Simulation summary

Within r2SCAN+SOC, the (101) surface of rutile SnO2 [P42/mnm] (13.3 Å film) (remark: doubtful: it includes the strain energy of another functional's geometry) is found to have a γ_surf of 1.7 J m-2.